Calculated properties

When gaseous HfCl2(OMe)⁻ (singlet, anion of: dichloro(methoxo)hafnium) is calculated with ωB97X-D3(BJ), the distance between the central Hf atom and a coordinating Cl atom is 2.407 Å, the interatomic distance d(Hf-O) is 1.918 Å, the θ(Cl–Hf–Cl) is 128 deg, the smallest chlorine–hafnium–oxygen angle is 116 deg and the widest Cl–Hf–O angle is 117 deg.

When Hf$_{5}$CuSb$_{3}$ (P6$_{3}$/mcm, #193) (r2SCAN-relaxed structure) is calculated with LAK, the Fermi velocity averaged over the Fermi surface is 4.63 ×10⁵ m/s.